At the LDA+U level, Sr₂MnZnO₂SeS in P3m1, #156 (1 + 1 superlattice) shows an electron effective mass m* of 0.20 m0.
According to r²SCAN, AgAuSnO2 in C2/c has an electron effective mass m* of 0.45 m0.
According to r²SCAN, SnPbMg₂Se₂Te₂ in P3m1, #156 (1 + 1 superlattice) (remark: doubtful) has an electron effective mass m* of 0.36 m0.
At the r²SCAN level, ordered Mg₀.₅Zn₀.₅SnSb₂ in P222₁, #17 (2 + 2 superlattice) shows an electron effective mass m* of 0.03 m0.
At the GGA-PBEsol level, ordered MgS₀.₂₅Se₀.₇₅ in I4̄2m, #121 shows an electron effective mass m* of 0.20 m0.
According to LDA, Mg3ZnSeSTe2 in Pm (2 + 2 superlattice) has an electron effective mass m* of 0.17 m0.
According to r²SCAN, ordered Mg₀.₂₅Cd₀.₂₅Zn₀.₅Se in Pmm2, #25 has an electron effective mass m* of 0.14 m0.
According to r²SCAN, Rb₂KCu₃AsP in R3m, #160 has an electron effective mass m* of 0.48 m0.